Simulation summary

According to r²SCAN on r²SCAN+rVV10 geometries, an O atom (bonded to C; O-C 1.17 Å; one of 3 alike) of intact adsorbed Mo(CO)6 on bare Pt(111) (coverage 0.94 per nm²) (remark: at best metastable, as a reacted form is lower) has a ground-state Bader charge of O of -1.13 e, a Bader atomic charge q(O) in the core-hole final state, hole charge counted of -0.73 e and an extra electrons in the adsorbate's Bader volumes with the core hole relative to the ground state (overestimate of charge transfer) of 0.86.